Simulation summary

Al substituting for Co at the CoAl(110)/Si-terminated 3C-SiC(111) coincidence interface (interface supercell with 8:11 surface cells, twist 12.4°, SiC strain components 3.1% and -3.3%, 1 antisite atom per 0.90 nm²) was studied in PBEsol (remark: not checked against measurements; an idealized interface, with no sites tried inside the SiC; the host has moments that may be an artifact; the interface was relaxed in a higher electronic state), where its E_seg at the most stable segregation site, relative to a substitutional site in bulk CoAl (negative if bound) equals -1.16 eV.